Simulation summary

SrPd₂GaSi (P4/nmm, tetragonal) by OFR2 (remark: doubtful: it includes the strain energy of another functional's geometry) -> enthalpy of formation -0.74 eV per atom
Ni2B (Fm-3m) by PET-OMat-S (machine-learned potential) -> lowest zone-centre optic mode frequency (negative when imaginary) 310.2 1/cm
Cd₃SeTe₂ (C222, orthorhombic), As atom occupying a Te lattice site (site 2 of 3), 12.5% As by PBEsol (remark: doubtful) -> total spin moment per cell 0.221 μB, maximum site-projected spin moment 0.057 μB
Ti₃SiO (Cmcm, orthorhombic), As atom occupying a Si lattice site, 1 in 6 by r2SCAN+rVV10 -> substitution energy -0.37 eV
NbFe2In (Fm-3m) by HSE06 -> density of electronic states g(E) within roughly 0.4 eV on either side of the Fermi level 0.001 states/eV per atom
RhAl₈ (100) surface (I4/mmm, tetragonal), 12.6 Å film by HSE06 -> density of electronic states g(E) within roughly 0.2 eV on either side of the Fermi level 0.375 states/eV per atom
HfZr3Cr2Mn6 (R3m) by PBEsol+DMFT -> highest long-lived on-site d-electron moment in the paramagnetic (PM) phase 0.761 μB, largest equal-time local magnetic moment of any d shell 2.169 μB, quasiparticle mass enhancement 1/Z 1.700
TaNb₆ (100) surface (I4/mmm, tetragonal), 4.9 Å film by PBEsol -> specific surface energy 2.52 J/m^2
Nb₂W₂S₅Te₃ (Cm, monoclinic), P atom occupying a S lattice site (site 2 of 5), 1 in 10 by rVV10 (remark: doubtful: the cells may differ in a second way, such as a distortion that only some of them made, so their differences needn't come from the stated change) -> density of electronic states g(E) within roughly 0.4 eV on either side of the Fermi level 0.537 states/eV per atom
YNbIr2Sb2 (Pmn21) by HSE06 -> electron band mass 0.70 m₀
BaRhBiO₆ (P312, trigonal), neutral interstitial Rh, 27-atom cell by PBEsol -> total spin moment per cell 3 μB, maximum site-projected spin moment 0.504 μB
ZrCu₄Zn (F-43m, cubic) by PBEsol -> density of electronic states g(E) within roughly 0.4 eV on either side of the Fermi level 0.360 states/eV per atom